Calculated properties

According to r2SCAN+rVV10, the etch step (*O)3Si(OH) + HCOOH(g) → (*O)2Si(OCHO)(OH) + *OH (HCOOH breaking the Si-O back bond) on hydroxylated α-cristobalite SiO2(101) (4.9 OH/nm², single silanols) (1.63 nm² supercell) has a zero-point energy correction to the barrier relative to the adsorbed reactant of -0.02 eV, a ZPE correction to the transition-state energy relative to the separated reactants of 0.04 eV, a ZPE correction to E_ads (before reaction) of 0.06 eV and a zero-point vibrational energy (ZPVE) contribution to the reaction energy from isolated reactants to product of 0.05 eV. At the r2SCAN+rVV10 level, the reaction SiCl2(g) + H* → SiHCl2* (insertion in a surface bond) at a surface Si atom on hydrogen-covered silicon (001) 2×1 surface (surface cell area 2.36 nm²) shows a ZPE correction to the activation barrier, relative to the adsorbed state of -0.02 eV, a zero-point energy correction to the transition-state energy relative to the separated reactants of -0.01 eV, a ΔZPE_ads before reaction of 0.02 eV and a zero-point correction to ΔE_rxn, from the separated reactants to the product of 0.07 eV.